DFT results

Task: estimate the TASK on r²SCAN+rVV10 geometries result for (001)-oriented polar orthorhombic Hf<sub>0.5</sub>Zr<sub>0.5</sub>O<sub>2</sub> (space group Pca2_1) between short-circuited titanium-terminated TiN(111) electrodes (8 cation planes across the film, ordered alloy, misfit taken up by straining the rock-salt TiN, abrupt single-domain approximation, P measured from cubic fluorite, 1/6 O inserted per terminal cation at the top interface, downward polarization) (remark: not checked against measurements; the film became distorted at an interface; the reference film became distorted at an interface).
Answer: ΔΦ<sub>Bn</sub> (top interface, vs. stoichiometric interface) -0.06 eV

Q: What does rev-vdW-DF2 give for solid Ba(C13H22N)2 (C13H22N has SMILES Cc1c(C)c(CCN(C)C)[c-](C)c1C) (crystal of discrete molecules packed in R-3c, 6 f.u. in the primitive cell) (remark: this method missed its lab check on differences between like compounds; this functional's sublimation energies depend on the pseudopotentials)?
A: The static sublimation energy without vibrational contributions is 161.6 kJ/mol, the approximate solid-to-gas enthalpy change at 298 K (static energy change − 2RT) is 156.7 kJ/mol, the rigid-molecule static sublimation energy (in-crystal molecular geometry) is 166.1 kJ/mol and the negative of the monomer deformation energy in the crystal (−E<sub>def</sub>) is -4.5 kJ/mol.

Q: What does PBE0-D3(BJ)//ωB97X-D3(BJ) give for gaseous InMe(AsH3) (name: (arsine)(methyl)indium) (remark: not checked against measurements)?
A: The first vertical ionization energy is 7.07 eV, the adiabatic ionization energy is 6.77 eV and the EA_vert is 0.15 eV.

Q: What does RPBE give for the Si adatom on the Rh/Si-terminated (010) surface of MnP-type RhSi (bulk-terminated surface) (remark: not checked against measurements)?
A: The effective formation energy at 300 °C relative to the stoichiometric bulk crystal is 0.34 eV.

Task: estimate the RPBE//rev-vdW-DF2 result for the reaction Ru(chd)* → Ru* + chd* on Al-terminated RuAl(100) (chd: 1,3-cyclohexadiene) (remark: only an estimate, as no saddle converged).
Answer: E<sub>TS</sub> − E<sub>IS</sub>, with the adsorbed reactant as initial state 1.76 eV

Task: estimate the B2GP-PLYP-D3(BJ)//ωB97X-D3(BJ) result for the gas-phase dissociation TiCpCl3 → TiCpCl2 + Cl (remark: not checked against measurements).
Answer: bond strength (BDE, 0 K) 3.84 eV

Task: estimate the r²SCAN+rVV10 result for HfCl4 adsorbed on a full inhibitor layer of butyltrihydroxysilane (bound by Si(nBu)(OH)3 + NH2* → SiC4H11O3* + NH3; 3.4 per nm²), less one molecule per cell, on amorphous Si3N4 with 4.3 NH2 and 4.3 NH per nm² (1.16 nm² cell) (remark: one patch of a glass that a learned potential made; the reference layer relaxed to a lower form; the slab has a lower form).
Answer: shortest Cl–H distance between the molecule and an inhibitor (Cl in the molecule, H in the inhibitor) 2.21 Å, shortest Hf–O distance between the molecule and an inhibitor (Hf in the molecule, O in the inhibitor) 2.30 Å, minimum interatomic distance between Hf of the adsorbed molecule and N of the substrate surface 2.36 Å, z-position of the precursor Hf relative to the top heavy atom of the undisturbed layer -3.8 Å and adsorbate net charge from Bader analysis -0.10 e

Task: estimate the ωB97M-V//ωB97X-D3(BJ) result for Co(CO)<sub>2</sub>(NO)(PH<sub>3</sub>)⁺ → Co(CO)<sub>2</sub>(PH<sub>3</sub>)⁺ + NO (gas phase) (remark: not checked against measurements; far from the other functionals; spin-contaminated).
Answer: 0 K dissociation energy 0.82 eV

Task: estimate the r²SCAN + SOC + Boltzmann transport with a constant mean free path result for Zr<sub>5</sub>AgIn<sub>3</sub> (#193) (r2SCAN lattice parameters and atomic positions) (remark: not checked against measurements).
Answer: Δρ<sub>⊥</sub>/ρ<sub>0</sub> (orbital, averaged over three axes, Bλ = 100 T·nm) 5.9 %, Δρ<sub>⊥</sub>/ρ<sub>0</sub> (orbital, averaged over three axes, Bλ = 1000 T·nm) 110 %, orbital magnetoresistance with field parallel to current (average of three axes, B times mean free path = 100 T nm) 3.2 % and orbital magnetoresistance with field parallel to current (average of three axes, B times mean free path = 1000 T nm) 43 %

Q: What does r²SCAN+rVV10 give for the etch step (*Ge)(*Si)SiCl2 + Cl(g) → (*Si)SiCl3 + *Ge• (Cl• breaking the Si-Ge back bond, from the Si side; once the site has reacted with 1 Cl2; Ge in place of one of the site's Si neighbours) on Cl-terminated Si(100)-(2×1), one Cl per dimer atom (cell area 1.18 nm²) (remark: includes the strain of a crowded layer; without the halogen atom's spin-orbit coupling)?
A: The ΔZPE‡ (separated reactants → TS) is 0.01 eV, the ZPVE correction to the adsorption energy before reaction is 0.01 eV and the zero-point contribution to the reaction energy, referenced to the separated reactants and taken to the product is 0.05 eV.

Q: What does binary-encounter-Bethe (BEB) theory on Hartree-Fock orbitals with an ωB97M-V threshold give for gaseous Pd(O2CH) (name: (formato)palladium) (remark: not checked against measurements; Hartree-Fock's electronic state may differ from DFT's)?
A: The ionization rate constant K<sub>iz</sub> for Maxwellian electrons at T<sub>e</sub> = 2 eV is 1.6e-16 m³/s, the ionization rate constant K<sub>iz</sub> for Maxwellian electrons at T<sub>e</sub> = 3 eV is 1.5e-15 m³/s, the ionization rate constant K<sub>iz</sub> for Maxwellian electrons at T<sub>e</sub> = 5 eV is 1.1e-14 m³/s and the ionization rate constant K<sub>iz</sub> for Maxwellian electrons at T<sub>e</sub> = 10 eV is 6e-14 m³/s.

Task: estimate the HSE06 (partly with r²SCAN force constants) + T-matrix and Boltzmann transport result for a F<sub>i</sub> center in zinc-blende gallium(III) arsenide (charge state -1, free-carrier scattering neglected) (remark: the same calculation in r2SCAN missed its lab check on dopants that give free carriers; the defect's scattering is probably a little low).
Answer: defect concentration at which κ<sub>latt</sub>(300 K) is 10% below its defect-free value 7.6e+18 cm^-3 and defect concentration at which κ<sub>latt</sub>(300 K) is 50% below its defect-free value 1.4e+20 cm^-3

Task: estimate the rev-vdW-DF2 result for an interstitial F atom in the subsurface layers of the Ni/Si-terminated NiSi(111) slab (axes b < a < c, the most weakly bound atom of an adsorbed layer of 10.4 F atoms/nm² (8 per cell), with the others left on the surface, most stable site up to 2.15 Å deep) (remark: metastable, as a structure with another adatom moved lies lower).
Answer: largest atomic displacement in the host lattice caused by all the cell's fluorine atoms together 0.92 Å and lattice distortion energy of the host per cell, induced by all F atoms together 3.35 eV

Task: estimate the DFT-r2SCAN result for the antipolar Pbca phase of Hf<sub>0.5</sub>Zr<sub>0.5</sub>O<sub>2</sub> with B substituted on 12.5% of the cation sites and 3.12% of the O sites vacant for charge compensation (fully relaxed, single Hf<sub>14</sub>Zr<sub>14</sub>B<sub>4</sub>O<sub>62</sub> SQS) (remark: not checked against measurements).
Answer: shortest lattice parameter of the pseudocubic cell 5.036 Å, second-longest pseudocubic lattice parameter 5.105 Å and long-axis lattice parameter of the pseudocubic cell 5.216 Å

Task: estimate the RPBE ΔSCF on r²SCAN+rVV10 geometries result for a C atom (in C4F4; bonded to 2 F and C) of reacted hexafluorobutadiene (split into 2 × F (on Al) and C4F4 (on Al and Ni)) on bare, unpassivated (110) NiAl (θ = 1.08 nm⁻²) (remark: its lab check passed, but had no case like this; other products may be lower).
Answer: C 1s core-level binding energy relative to E<sub>F</sub> (calibrated against one experimental peak) 287.81 eV

Task: estimate the ωB97X-D3(BJ) result for gaseous nPr (name: propyl radical).
Answer: lowest CH<sub>2</sub> Hirshfeld group charge -0.01 e, maximum Hirshfeld group charge q<sub>max</sub>(CH<sub>2</sub>) 0.00 e, Hirshfeld partial charge on the CH<sub>3</sub> unit 0.01 e, min. Hirshfeld spin pop., single CH<sub>2</sub> unit 0.14, max. Hirshfeld spin population per CH<sub>2</sub> group 0.85 and unpaired spin population on the CH<sub>3</sub> group from Hirshfeld analysis 0.02

Task: estimate the DFT-HSE06 result for Pt on Ga's site in CuAu-I ordered InGaAs2 (P-4m2) (net spin 0 μB at charge +1 and 1 μB at charge 0) (remark: the spin is unsure; such barriers missed their lab check, and real ones can be far lower).
Answer: nonradiative electron capture barrier in the Marcus approximation, charge state +1 before capture 0.49 eV, classical hole trapping barrier from configuration-coordinate potential energy curves, defect charge 0 before capture 0.03 eV and Marcus hole-capture barrier, q = 0 0.02 eV

Task: estimate the HSE06+rVV10 on r²SCAN+rVV10 geometries result for one Ti atom on free-standing monolayer h-BN with a single B vacancy (remark: the same calculation in r2SCAN+rVV10 missed its lab check).
Answer: E<sub>bind</sub> at the most favourable binding site, free-atom reference, positive when bound 11.55 eV, energy at the top of the pass-through barrier, relative to the atom far from the sheet -10.28 eV, most favourable site energy, adatom on the perfect sheet taken as zero -10.85 eV and transition-state energy of through-layer migration, adatom on the pristine layer as reference -9.58 eV

Q: What does B2GP-PLYP-D3(BJ)//ωB97X-D3(BJ) give for the gas-phase dissociative electron attachment e⁻ + InMe(vinyl) → InMe⁻ + C2H3 (remark: not checked against measurements)?
A: The thermodynamic threshold energy at 0 K is 1.31 eV.

Task: estimate the scalar-relativistic CCSD(T) result for an isolated neutral Co–Nb atom pair (lowest-energy electronic solution found, classical scattering integral over the repulsive part of the pair potential, energy as E<sub>CM</sub>) (remark: not checked against measurements; less sure, as one determinant describes the pair poorly).
Answer: diffusion cross section at 100 eV 3.57 Å², diffusion cross section at 300 eV 2.33 Å², diffusion cross section at 1000 eV 1.35 Å² and diffusion cross section at 3000 eV 0.719 Å²

Q: What does RPBE give for diffusion of Co-site Ti via Co vacancies in α-cobalt metal (path: the lowest for long-range travel) (remark: a rival form or path lies close; this method missed its lab check)?
A: The lowest principal value of the migration dipole tensor, P<sub>saddle</sub> − ⟨P<sub>ground</sub>⟩ with the ground state averaged over its orientations (positive when it dilates the lattice) is -1.9 eV, the middle eigenvalue of ΔP = P<sub>saddle</sub> − ⟨P<sub>ground</sub> state⟩, with ⟨ ⟩ the average over orientations (positive for lattice expansion) is 3.9 eV and the largest principal value of the saddle-point elastic dipole tensor relative to the orientationally averaged ground-state dipole tensor (positive for lattice expansion) is 6.3 eV.

Task: estimate the PBEsol (partly with r²SCAN force constants) + T-matrix and Boltzmann transport result for a Mo<sub>Zn</sub> center in B4 zinc(II) oxide (defect charge +4, concentration 1e20 cm⁻³, carrier-phonon scattering not included) (remark: the same calculation in r2SCAN missed its lab check on dopants that give free carriers; the defect's scattering is probably a little low; the change in the bonds probably reaches beyond the atoms calculated; the longest shear waves are probably too slow; rough, as a distortion around the defect is nearly unstable).
Answer: average phonon-defect scattering rate at 0.5 THz 0.63 ns⁻¹ and average phonon-defect scattering rate at 1 THz 7.2 ns⁻¹

Q: What does PBEsol on rescaled r²SCAN geometries give for a free-standing [0001] NW (diameter 0.45 nm) of dipalladium silicide (Pd<sub>2</sub>Si) (#189) (4-atom Pd<sub>2</sub>Si<sub>2</sub> repeat unit) (remark: not checked against measurements; partly reconstructed from the ideal cut)?
A: The energy ΔE above the bulk crystal at T = 0 K with diamond-phase Si as the reservoir for atoms in excess of stoichiometry is 1.478 eV atom⁻¹ and the excess energy normalized by nominal surface area (T = 0 K, extra atoms referred to diamond-phase Si) is 1.92 J m⁻².

Q: What does PBEsol on r²SCAN geometries give for the model's 6 O atoms bonded to one Si and one Ti in the amorphous SiO2 in a stack of amorphous HfO2 and amorphous SiO2 between TiN(001) electrodes with 1.7 more O per nm² (remark: atoms' shifts narrowly missed their lab check; one small model of the interface; the shift's zero is unsure by a few tenths of an eV; includes this model's interface dipole)?
A: The avg. initial-state O 1s BE shift vs. the mean BE in a-HfO<sub>2</sub>, 3–5.5 Å from the metal is -0.81 eV, the lowest oxygen 1s core-level binding-energy shift (initial state) from the average over the amorphous HfO<sub>2</sub> region 3 to 5.5 Å from the metal is -0.95 eV and the maximum initial-state contribution to the O 1s binding-energy shift, measured from the mean line 3 to 5.5 Å into the amorphous HfO<sub>2</sub> from the metal is -0.69 eV.

Task: estimate the ωB97M-V/SMD//B3LYP-D4 result for the aqueous oxidation of the Si-H bond of Si(OSiH3)2(SiH3)-H (a cluster model of silicon's native oxide) by peracetic acid (explicit solvation by 3 extra waters, 1 molar etchant, oxidation in more than one elementary step) (remark: this method missed its lab check).
Answer: ΔG‡ at 25 °C (maximum rise in G from the reactants or any prior minimum) 101.5 kJ/mol, lg(k/s⁻¹) per bond from Eyring theory at 25 °C and c(etchant) = 1 mol/L -5.0 and common logarithm of the per-bond second-order rate constant k<sub>2</sub> in L mol⁻¹ s⁻¹ (Eyring theory, 25 °C, infinite dilution) -5.0

Task: estimate the scalar-relativistic LDA result for an isolated neutral W–Bi atom pair (ΔE = E<sub>pair</sub> − ΣE_atom, lowest electronic state identified) (remark: not checked against measurements; lacks spin-orbit coupling, which matters here).
Answer: pair potential V(r) at r = 2 Å 0.692 eV, pair potential V(r) at r = 2.2 Å -2.699 eV and pair potential V(r) at r = 2.4 Å -3.752 eV

Q: What does optB88-vdW//r²SCAN+rVV10 give for the reaction Hf(NO3)4 → HfN4O12* (with its ring open) at a full inhibitor layer of aniline (bound by aniline → C6H6N* + ½ H2; 2.0 per nm²) on clean W(110) surface (supercell area of 1.48 nm²) (remark: not checked against measurements; from a constrained structure, not a true saddle)?
A: The ΔE<sub>TS</sub> (vs. separated reactants) is -3.89 eV.

Task: estimate the r²SCAN-D4//ωB97X-D3(BJ) result for the reaction RhF(NH<sub>2</sub>)(g) + e⁻ → Rh(NH<sub>2</sub>)⁺(g) + F⁻(g) + e⁻ (remark: not checked against measurements; a ground state's spin is unsure).
Answer: thermodynamic threshold energy at 0 K 8.56 eV

Task: estimate the optB88-vdW//r²SCAN+rVV10 result for the reaction aniline → NHPh* + H* (by N-H scission, opening one of the surface's Si-O bonds) on dried amorphous SiO<sub>2</sub> surface exposing strained Si sites (free OH density 1.4 nm⁻²) (supercell area of 1.45 nm²) (remark: not checked against measurements; one patch of a glass that a learned potential made; the slab has a lower form).
Answer: adsorbed-product state energy with respect to the isolated reactants -2.02 eV

Q: What does transition-state theory on r²SCAN-D4//PBE0-D3(BJ) give for the gas-phase reaction CoF2 + SiH4 → CoHF + SiH3F (remark: not checked against measurements; the program warned about an electronic state; oxidative addition wasn't searched)?
A: The log10(k′/s⁻¹), with k′ the pseudo-first-order rate constant at 100 Pa co-reactant and 200 °C is 2.3, the log10(k′/s⁻¹), with k′ the pseudo-first-order rate constant at 100 Pa co-reactant and 300 °C is 2.6 and the log10(k′/s⁻¹), with k′ the pseudo-first-order rate constant at 100 Pa co-reactant and 400 °C is 2.8.

Q: What does ωB97X-D3(BJ) give for gaseous Li(MeCp) (name: (methylcyclopentadienyl)lithium)?
A: The Hirshfeld charge on Li is 0.44 e and the Hirshfeld charge q(MeCp) is -0.44 e.

Q: What does one-shot HSE06 on r²SCAN+rVV10 orbitals and geometries give for a free-standing (100) slab of polar orthorhombic (Pca21) Hf<sub>0.5</sub>Zr<sub>0.5</sub>O<sub>2</sub> with 6 cation layers (polar axis c, Hf and Zr in alternate planes, 1×2 cell, bare, doped with 1 Sr for Hf and 1 O vacancy per 51 Å² cell, dopants in the outermost cation layer at the face with the lower vacuum level before doping) (remark: not checked against measurements; the k-mesh can miss a band edge)?
A: The ionisation energy (face with the higher vacuum level before doping) is 8.36 eV, the ionisation energy (face with the lower vacuum level before doping) is 6.99 eV, the electron affinity (face with the higher vacuum level before doping) is 3.37 eV, the electron affinity (face with the lower vacuum level before doping) is 1.99 eV and the calculated electronic band gap (counting any surface states) is 4.99 eV.